Computed values

crystal  space group  method  states at the Fermi level [per eV per atom]
YPt3  P63/mmc  r²SCAN  0.83
MgNi6Al3  P21/m  r²SCAN  0.52
tetragonal ScMnPt6  P4/mmm  r²SCAN  0.80
tetragonal Ca2FeO4  I4_1/acd  r2SCAN+U  0.096
NiCo3Se8  C2/m  r2SCAN+rVV10  0.53
orthorhombic BiPd3O6  Cmmm  r²SCAN  0.24
monoclinic TiMoAs4  Cm  r²SCAN  0.057
ZnGa8Al2  C2/m  r²SCAN  0.34
Ag2Ga8Al  C2/m  r²SCAN  0.30
SrZn2InGe  I4mm  r²SCAN  0.22
trigonal Ti3NbSn2N2  P3m1  r²SCAN  0.58
hexagonal Sc3CuAl3Ge2  P-62m  r²SCAN  0.43
Pd3Ag  Imm2  r²SCAN  1.05
monoclinic Ca2Ni2Zn3  C2/m  r²SCAN  0.51
MgAg2Au8  C2/m  r²SCAN  0.25
GaSbS  Cmc21  r2SCAN+rVV10  0.14
trigonal Ta3Mn8In  P3m1  r²SCAN  0.67
monoclinic La5Ir2  C2/c  r²SCAN  1.02
tetragonal VGaAsO  P4/nmm  r²SCAN  0.23
monoclinic BaPdSi4  C2/m  r²SCAN  0.15
Hf3IrZn2  P-3m1  r²SCAN  0.59
tetragonal Ba2RhPt3As4  P-4m2  r²SCAN  0.56
tetragonal Ce2Re3Si5  P4/mnc  r²SCAN  0.72
tetragonal YCo2Al2  I4/mmm  r²SCAN  0.18